Calculations on Mg3Ga2Se6 in R3 (at 600 K) with r2SCAN+rVV10 yield a 50% thermal conductivity accumulation frequency at 100 nm grain size of 40 cm^-1 and a 90% thermal conductivity accumulation frequency at 100 nm grain size of 104 cm^-1.
Calculations on CuCoO$_{3}$ in No. 148 (temp. 600 K) with r2SCAN+U yield a 50% thermal conductivity accumulation frequency at 100 nm grain size of 134 cm^-1 and a 90% thermal conductivity accumulation frequency at 100 nm grain size of 265 cm^-1.
Calculations on Ca$_{2}$WN$_{3}$ in No. 2 (temp. 300 K) with r2SCAN yield a 50% thermal conductivity accumulation frequency at 100 nm grain size of 67 cm^-1 and a 90% thermal conductivity accumulation frequency at 100 nm grain size of 257 cm^-1.
With r2SCAN+rVV10, we obtain for ordered Hg$_{0.5}$Cd$_{0.5}$S in No. 122 (temp. 300 K) a 50% thermal conductivity accumulation frequency at 100 nm grain size of 58 cm^-1 and a 90% thermal conductivity accumulation frequency at 100 nm grain size of 117 cm^-1.
With r2SCAN, we obtain for Sr$_{3}$Mg$_{2}$Cu$_{2}$P$_{4}$ in No. 164 (temp. 300 K) a 50% thermal conductivity accumulation frequency at 100 nm grain size of 80 cm^-1 and a 90% thermal conductivity accumulation frequency at 100 nm grain size of 199 cm^-1.
With r2SCAN, we obtain for TbTaO₄ in P2/c, #13 (at a temperature of 300 K) a 50% thermal conductivity accumulation frequency at 100 nm grain size of 85 cm^-1 and a 90% thermal conductivity accumulation frequency at 100 nm grain size of 357 cm^-1.
Calculations on MnPtAsO6 in C2/c (at 300 K) with r2SCAN+U yield a 50% thermal conductivity accumulation frequency at 100 nm grain size of 97 cm^-1 and a 90% thermal conductivity accumulation frequency at 100 nm grain size of 230 cm^-1.
Calculations on Er$_{2}$O$_{2}$(CN$_{2}$) in No. 164 (temp. 600 K) with r2SCAN yield a 50% thermal conductivity accumulation frequency at 100 nm grain size of 88 cm^-1 and a 90% thermal conductivity accumulation frequency at 100 nm grain size of 193 cm^-1.
With r2SCAN, we obtain for AgCuPtO$_{4}$ in No. 12 (temp. 300 K) a 50% thermal conductivity accumulation frequency at 100 nm grain size of 66 cm^-1 and a 90% thermal conductivity accumulation frequency at 100 nm grain size of 251 cm^-1.
Calculations on Co$_{2}$B$_{2}$O$_{5}$ in No. 2 (temp. 600 K) with r2SCAN+U yield a 50% thermal conductivity accumulation frequency at 100 nm grain size of 80 cm^-1 and a 90% thermal conductivity accumulation frequency at 100 nm grain size of 264 cm^-1.
With r2SCAN+U, we obtain for MnSc$_{2}$SnO$_{6}$ in No. 146 (temp. 600 K) a 50% thermal conductivity accumulation frequency at 100 nm grain size of 84 cm^-1 and a 90% thermal conductivity accumulation frequency at 100 nm grain size of 221 cm^-1.
Calculations on ZnInGaTe$_{4}$ in No. 82 (temp. 600 K) with r2SCAN+rVV10 yield a 50% thermal conductivity accumulation frequency at 100 nm grain size of 34 cm^-1 and a 90% thermal conductivity accumulation frequency at 100 nm grain size of 63 cm^-1.
With r2SCAN+U, we obtain for Sr$_{3}$CoScO$_{6}$ in No. 167 (temp. 300 K) a 50% thermal conductivity accumulation frequency at 100 nm grain size of 123 cm^-1 and a 90% thermal conductivity accumulation frequency at 100 nm grain size of 334 cm^-1.
With r2SCAN+rVV10, we obtain for GaSnON in No. 29 (temp. 300 K) a 50% thermal conductivity accumulation frequency at 100 nm grain size of 66 cm^-1 and a 90% thermal conductivity accumulation frequency at 100 nm grain size of 198 cm^-1.
With r2SCAN, we obtain for Ba$_{2}$SrO$_{3}$ in No. 71 (temp. 300 K) a 50% thermal conductivity accumulation frequency at 100 nm grain size of 73 cm^-1 and a 90% thermal conductivity accumulation frequency at 100 nm grain size of 312 cm^-1.
Calculations on GeNb$_{2}$O$_{6}$ in No. 9 (temp. 300 K) with r2SCAN yield a 50% thermal conductivity accumulation frequency at 100 nm grain size of 69 cm^-1 and a 90% thermal conductivity accumulation frequency at 100 nm grain size of 255 cm^-1.
With r2SCAN, we obtain for La$_{2}$SiO$_{5}$ in No. 14 (temp. 600 K) a 50% thermal conductivity accumulation frequency at 100 nm grain size of 52 cm^-1 and a 90% thermal conductivity accumulation frequency at 100 nm grain size of 446 cm^-1.
Calculations on TiRuRhAl in F-43m (at 300 K) with r2SCAN yield a 50% thermal conductivity accumulation frequency at 100 nm grain size of 148 cm^-1 and a 90% thermal conductivity accumulation frequency at 100 nm grain size of 264 cm^-1.
With r2SCAN+rVV10, we obtain for AgCd$_{2}$InS$_{4}$ in No. 8 (temp. 300 K) a 50% thermal conductivity accumulation frequency at 100 nm grain size of 49 cm^-1 and a 90% thermal conductivity accumulation frequency at 100 nm grain size of 118 cm^-1.
With r2SCAN, we obtain for HgGa$_{4}$P$_{4}$Se in No. 160 (temp. 600 K) a 50% thermal conductivity accumulation frequency at 100 nm grain size of 92 cm^-1 and a 90% thermal conductivity accumulation frequency at 100 nm grain size of 152 cm^-1.
With r2SCAN+rVV10, we obtain for spinel Lu$_{2}$MnSe$_{4}$ (temp. 300 K) a 50% thermal conductivity accumulation frequency at 100 nm grain size of 40 cm^-1 and a 90% thermal conductivity accumulation frequency at 100 nm grain size of 105 cm^-1.
With r2SCAN+U, we obtain for NiGe(BO$_{3}$)$_{2}$ in No. 148 (temp. 300 K) a 50% thermal conductivity accumulation frequency at 100 nm grain size of 142 cm^-1 and a 90% thermal conductivity accumulation frequency at 100 nm grain size of 307 cm^-1.
With r2SCAN, we obtain for ZrCuSiAs-type LaZnAsO in P4/nmm (at 600 K) a 50% thermal conductivity accumulation frequency at 100 nm grain size of 73 cm^-1 and a 90% thermal conductivity accumulation frequency at 100 nm grain size of 351 cm^-1.
Calculations on Cu$_{8}$O$_{7}$ in No. 8 (temp. 600 K) with r2SCAN yield a 50% thermal conductivity accumulation frequency at 100 nm grain size of 58 cm^-1 and a 90% thermal conductivity accumulation frequency at 100 nm grain size of 169 cm^-1.